Calculated properties

| compound | symmetry | system | functional | remark | result |
|---|---|---|---|---|---|
| Au1 Ni2 Sn1 | - | film, in (110) orientation,, ~9 Å thick | GGA-PBE | - | electronic density of states near the Fermi level (within about 0.2 eV) 0.627 states/eV per atom |
| Cu1 In1 S1 Se1 | R3m | Sn_{In}, site fraction 1/7 | GGA-PBE | - | energy of substitution 0.97 eV |
| Ge1 Si2 | C2/m | (001)-oriented surface, 11.5-Å-thick slab passivated with hydrogen | vdW-DF-cx | - | E_vac − E_CBM 3.62 eV |
| TaNbCN | R3m | - | GGA-PBEsol | - | electronic density of states near the Fermi level (within about 0.2 eV) 0.297 states/eV per atom; mean Fermi speed 7.865 10⁵ m/s |
| Ge2 Ir1 Pt1 | Pmn21 | (010)-oriented surface, 11.0 Å thick | GGA-PBEsol | - | calculated electronic band gap 0.00 eV |
| Sb2 Se1 Te2 | R3m | two-dimensional (2D) nanosheet, 1 layer thick | DFT-LDA | doubtful: it includes the strain energy of another functional's geometry | formation energy per atom -0.08 eV/atom |
| ordered MgCl1.5Br0.5 | P-6m2 | (11-20)-oriented surface, 4.3 Å thick | PBE+D3(BJ) | - | E_vac − E_CBM 3.37 eV |
| β-trisilicon tetranitride | - | neutral Va_{N} (site 1 of 2), 28-atom simulation cell | GGA-PBE | - | net spin magnetisation per cell 1 Bohr magnetons; maximum site-projected spin moment 0.051 Bohr magnetons |
| Al6 As5 P1 | Cm | - | PET-OMat-S (machine-learned potential) | - | polycrystalline longitudinal sound velocity 6.045 km/s; transverse sound velocity vt of the polycrystalline aggregate 3.465 km/s; Debye temperature (elastic) 402.5 K |
| PdAl2 | Fm-3m | (111) surface, 17.2 Å film | PET-OMAD-S (machine-learned potential) | - | specific surface energy 1.15 J/m² |
| ordered Hf0.5Ti0.5O2 | Pc | (010)-oriented surface, 4.9 Å thick | r2SCAN meta-GGA | - | ionisation energy 8.09 eV |
| Hf2CH | R-3m | P_{C}, site fraction 1/7 | PET-MAD-S 1.6 (machine-learned potential) | - | energy of substitution 0.69 eV |